Simulation summary

Calculations on AlMe3 adsorbed on bare GaAs(110) (0.74 intact molecules per nm²) with r2SCAN+rVV10 (remark: this method missed its lab check) yield an energy of adsorption from one-half of an isolated hexamethyldialuminum molecule of -0.68 eV.
With one-shot HSE06 on r2SCAN+rVV10 orbitals and geometries, we obtain for an isolated slab with 6 metal-atom layers built from bulk ferroelectric Pca21 ZrO2 in the (100) orientation (polar axis: c, adsorbed H2O: 2 per face, cell area: 26 Å²) (remark: not checked against measurements; sensitive to the arrangement of H) an ionization energy shift with respect to the bare film (referenced to the bulk band edge, average of both faces) of -1.49 eV.
With B2GP-PLYP-D3(BJ)//ωB97X-D3(BJ), we obtain for the gas-phase dissociative electron attachment e⁻ + 4-MeC6H4NH2 → C7H8N⁻ (SMILES Cc1ccc([NH])cc1) + H (parent molecule: 4-methylaniline) (remark: not checked against measurements) an Eth (thermochemical, 0 K) of 2.32 eV.
Calculations on the PtO/Pt(111) adsorption system with optB88-vdW//rev-vdW-DF2 (remark: the same calculation in rev-vdW-DF2 missed its lab check on binding energies) yield a harmonic-oscillator adsorption free energy at 10 Pa, 200 °C of -2.71 eV, a harmonic-oscillator adsorption free energy at 10 Pa, 300 °C of -2.46 eV and a harmonic-oscillator adsorption free energy at 10 Pa, 400 °C of -2.20 eV.
Calculations on the gas-phase reaction ZrH4 + H2S → ZrH3(SH) + H2 with transition-state theory on CCSD(T)//PBE0-D3(BJ) (remark: not checked against measurements; the reactants first form a complex; the barrier from the reactants' complex may be much higher; at the collision or kT/h limit) yield a log10 k_eff (s⁻¹) per molecule at 100 Pa co-reactant pressure and 200 °C of 6.9.
With rev-vdW-DF2, we obtain for the reaction CH2C(CH)CH* → CH2CCH* + CH* on Ru/Si-terminated CsCl-type RuSi(110) a C–C distance at the transition state (breaking bond) of 2.05 Å, a TS imaginary mode frequency with a frozen slab (absolute value) of 477 cm⁻¹, a net Bader charge of the adsorbate at the transition state of -1.88 e and a zero-point energy correction to the forward activation energy of -0.07 eV.
With DFT (r2SCAN), we obtain for interstitial O in non-crystalline Ga-Zn oxide of metal ratio Ga:Zn = 5:1 (at a site where it rests at charge 0 as a peroxide ion, with O bonded to Ga at 1.84 Å, and O bonded to Ga at 1.87 Å, Ga at 1.93 Å, Fermi level at the conduction band minimum, against ½O2) (remark: a learned potential made the glass; not checked against measurements, and a related check on crystals missed; one site in one model) a formation energy of the defect in the 0 charge state of 1.20 eV and a formation energy of the defect in the -2 charge state of -1.65 eV.
With r2SCAN ΔSCF on r2SCAN+rVV10 geometries, we obtain for a surface O atom (bonded to H and Al, and to B of the adsorbate; 0.2 Å below the adsorbate-free surface's top heavy atom) beside intact adsorbed BH3 on Al2O3 (amorphous, 7.2 surface OH per nm²) (adsorbed at a surface density of 0.90 × 10¹⁴ per cm²) (remark: its lab check passed, but had no case like this; one small patch, and a learned potential made the glass; the surface is metastable, as it has a lower form; a bond of the surface opens) an O 1s binding energy (referenced to the vacuum level of the adsorbate-free surface, calibrated to one measured line) of 538.24 eV, an O 1s CLS relative to the substrate component of 2.20 eV, an initial-state part of BE(O 1s) − BE(substrate O 1s) of 1.20 eV and a relaxation contribution to the O 1s chemical shift with respect to the substrate peak of 1.00 eV.